{"formula": "wurtzite-type Al0.75Sc0.25N(0001) capacitor with Si-terminated CoSi2(111) electrodes at zero bias", "case": "8 cation planes thick, ordered alloy with zigzag chains of the rarer cation, fluorite-type CoSi2 strained to fit the film, abrupt single-domain model, at the interface that the polarization points toward", "xc": "r2SCAN+rVV10", "remark": "not checked against measurements; an electrode reconstructed", "areal density of contacts between aluminum in the film and silicon in the electrode [per nm²]": 8.4, "length of the shortest contact between aluminum in the film and silicon in the electrode [Å]": 2.55, "avg. contact length, film Al to electrode Si [Å]": 2.60, "areal density of contacts between scandium in the film and silicon in the electrode [per nm²]": 8.4, "length of the shortest contact between scandium in the film and silicon in the electrode [Å]": 2.91, "avg. contact length, film Sc to electrode Si [Å]": 2.95}
{"formula": "melt-quenched amorphous InGaZnO4 (quench rate 270 K/ps)", "case": "O atom (bonded to 1 In, 1 Ga and 2 Zn at 1.89 to 2.35 Å), quenched, defect-free, sample ID 2", "xc": "r²SCAN", "remark": "such values missed their lab check; a learned potential made the glass", "¹⁷O quadrupole coupling constant (C_Q) [MHz]": 3.57, "quadrupolar asymmetry parameter ηQ": 0.70}